Calculations on BrCa3Cl5 (Amm2, no. 38) with HSE06+BSE yield a binding energy of the lowest direct exciton of 0.915 eV and a refractive index at 589 nm with excitons of 1.986.
With PET-OMat-S+D3(BJ) (machine-learned potential), we obtain for GaI2InSe2 (Cm, no. 8) (+0.75% isotropic strain within the (010) plane) a lowest optical phonon at the zone centre (negative if imaginary) of 24.08 cm⁻¹.
With r2SCAN+D3(BJ)-ATM+SOC, we obtain for CN2Ti6Zr3 (C2/m, no. 12) an energy of formation of -0.94 eV/atom.
With HSE06 hybrid DFT, we obtain for NiP2V (P63/mmc, no. 194) an energy of formation of -0.72 eV/atom.